Simulation summary

Calculations on the (1 1 0) face of B2 AlRu (Pm-3m, no. 221) (10.5 Å film) with DFT (LDA) yield a mean nearest-neighbour distance of 2.547 Å, a film thickness (nucleus to nucleus) of 8.351 Å and a shortest interatomic distance d_min of 2.538 Å.
With DFT-r2SCAN, we obtain for the (110) surface of Mo (Im-3m) (11.1 Å film) a mean nearest-neighbour distance of 2.656 Å, a film thickness (nucleus to nucleus) of 8.713 Å and a shortest interatomic distance d_min of 2.637 Å.